Q: What does HSE06 on r2SCAN geometries give for a Zn atom (bonded to 4 O; 3.19 Å from the defect) (the lower in coupling of 2 such) at an O vacancy holding two H (charge +2; as one H on metal and a hydroxyl; the missing O was bonded to 3 Zn; nearest metals Zn at 1.8 Å, Zn at 2.2 Å, Zn at 2.5 Å, Zn at 3.2 Å and In at 3.7 Å) in amorphous InGaZnO4 (cooled at 270 K/ps) (remark: such values missed their lab check; a learned potential made the glass)?
A: The nuclear quadrupole coupling constant C_Q of ⁶⁷Zn is 17.1 MHz.